Compound, System, Method, Remark, Result
α-cristobalite SiO2(101) with 4.9 single silanols per nm², "Cl atom (in Cl3H2MoO2; bonded to Mo; one of 3 alike) of the adsorbed product of the step O-MoOCl3* + H2O → O-MoCl3(OH)2* (earlier: MoOCl4 binds at O-H and loses Cl as HCl), coverage 0.61 per nm²", PBEsol ΔSCF on r2SCAN+rVV10 geometries, not checked against measurements; the product may have lower forms, ΔE_B(Cl 2p3/2) relative to Mo-bonded Cl in MoOCl4 gas -1.08 eV
"Si(100)-p(2×2) (clean, buckled dimers)", "Cl atom (bonded to Si of the surface; one of 2 alike) of reacted ZrCl4 (split into Cl2Zr (on Si) and 2 × Cl (on Si)), θ = 0.85 nm⁻²", r2SCAN ΔSCF on r2SCAN+rVV10 geometries, not checked against measurements; other products may be lower, ΔE_B(Cl 2p3/2) relative to Zr-bonded Cl in ZrCl4 gas -2.09 eV; initial-state contribution to the Cl 2p3/2 core-level shift relative to Cl bonded to Zr in gas-phase ZrCl4 -0.36 eV; screening contribution to the Cl 2p3/2 binding energy shift with respect to Cl bound to Zr in gaseous ZrCl4 -1.73 eV
clean Mo(110), "Cl atom (in Cl3W; bonded to W, and to 3 Mo of the surface) of the adsorbed product of the step WCl4* → WCl3* + Cl* (earlier: WCl5 dissociates at its bond to Cl), θ = 0.89 nm⁻²", PBEsol ΔSCF on r2SCAN+rVV10 geometries, not checked against measurements; the product may have lower forms, Cl 2p3/2 binding energy shift relative to Cl bonded to H in gas-phase HCl (work function of the adsorbate-free surface added) -2.88 eV
clean a-Al2O3 slab, "Cl atom (in Cl2Si; bonded to Si; one of 2 alike) of reacted SiCl4 (split into Cl2Si (on O) and 2 × Cl (on Al)), θ = 0.90 nm⁻²", HSE06 ΔSCF on r2SCAN+rVV10 geometries, "not checked against measurements; one small patch, and a learned potential made the glass; other products may be lower", ΔE_B(Cl 2p3/2) relative to Si-bonded Cl in SiCl4 gas -0.20 eV